DFT results

- Ba3TiS4O [R3m]: TASK effective mass of electrons 1.19 m₀
- InAl3P2Sb2 [P-4m2]: r²SCAN effective mass of electrons 0.33 m₀
- Li2ZnSnS4 [I-42m]: LDA effective mass of electrons 0.24 m₀
- Rb2InAlS4 [P2/m]: r²SCAN effective mass of electrons 0.36 m₀
- Ca3VO4 [P2/c]: r²SCAN effective mass of electrons 1.07 m₀
- Mg2HgZnTe4 [P3m1]: PBEsol effective mass of electrons 0.08 m₀
- In3GaAl2P6 [P3m1]: TASK effective mass of electrons 0.20 m₀
- CdZn3S3Se [P3m1]: GLLB-SC effective mass of electrons 0.17 m₀
- LiAgCl2 [P-4m2]: AM05 effective mass of electrons 0.42 m₀
- Au2ZnGeS4 [I-4]: r²SCAN effective mass of electrons 0.07 m₀
- Zn3AsCl2I [Pm]: PBEsol+D3(BJ) effective mass of electrons 0.19 m₀
- In4TeSe2S [Pm]: EV93 effective mass of electrons 0.17 m₀